According to GW (G0W0@r²SCAN), ordered SnSe₀.₅S₀.₅ in Pmc2₁ has a theoretical band gap of 1.12 eV.

According to HSE06 hybrid DFT, Na2CaBiH in P4/mmm has a theoretical band gap of 0.89 eV.

At the HSE06 hybrid DFT level, Al₃HTe₄ in Cm (spin-paired calculation) shows a theoretical band gap of 1.88 eV.

According to r2SCAN meta-GGA, CsSiF₅ in Pnma has a theoretical band gap of 8.23 eV.

According to r2SCAN meta-GGA, BaAuAlSi₂ in Imm2 has a theoretical band gap of 0.00 eV.

According to r2SCAN meta-GGA, Gd3RhIr2Sn3 in P-62m has a theoretical band gap of 0.00 eV.

At the r2SCAN meta-GGA level, RbAl(SeO₄)₂ in P-1 shows a theoretical band gap of 4.29 eV.

At the r2SCAN meta-GGA level, K₄PbO₃ in P2₁ shows a theoretical band gap of 2.87 eV.

According to HSE06 hybrid DFT, CsHgOF in Cmc2₁ has a theoretical band gap of 3.86 eV.

According to HSE06 hybrid DFT, Ca2PN3 in Cmce has a theoretical band gap of 3.90 eV.

According to HSE06 hybrid DFT, KLaO₂ in Fd-3m has a theoretical band gap of 4.75 eV.

According to HSE06 hybrid DFT, Rb₂Hf(BO₃)₂ in R-3m has a theoretical band gap of 5.77 eV.